DFT results

Ga2STe2 [Imm2, #44] by PBEsol (remark: without LO-TO splitting) → highest zone-center phonon 369 cm⁻¹
ZnSnSb2 [I-42d] by PBEsol+D3 (remark: without LO-TO splitting) → highest zone-center phonon 217 cm⁻¹
Ag2Tl [Cm], on the lattice of Ag2Al by PBEsol (remark: without LO-TO splitting) → highest zone-center phonon 222 cm⁻¹
Hf6Ga2C [P4/mmm, #123], fixed Ti6Ga2C cell by PBEsol (remark: without LO-TO splitting) → highest zone-center phonon 850 cm⁻¹
ordered Mg0.25Cd0.75O [P-43m, #215] by HISS (remark: without LO-TO splitting) → highest zone-center phonon 520 cm⁻¹
MgCdS2 [P4/mmm] by rev-vdW-DF2 (remark: without LO-TO splitting) → highest zone-center phonon 273 cm⁻¹
ZrNiAs [P6_3/mmc, #194] by PET-OMat-S (machine-learned potential) (remark: without LO-TO splitting) → highest zone-center phonon 324 cm⁻¹
HfSi3C4 [Amm2, #38], fixed TiSi3C4 cell by r2SCAN (remark: without LO-TO splitting) → highest zone-center phonon 918 cm⁻¹
In5Ga2P5As2 [R3m, #160], under an applied pressure of 1 GPa by PET-OMat-S (machine-learned potential) (remark: without LO-TO splitting) → highest zone-center phonon 349 cm⁻¹
Ca2ScWS3O3 [P1, #1] by r2SCAN (remark: without LO-TO splitting) → highest zone-center phonon 792 cm⁻¹
Cu5In [C2/m, #12], ε_biax = +3% in the (001) plane, all other strains zero by r2SCAN (remark: without LO-TO splitting) → highest zone-center phonon 211 cm⁻¹
KAu2PSe4 [I222], at 4.5 GPa by HSE06 (remark: without LO-TO splitting) → highest zone-center phonon 455 cm⁻¹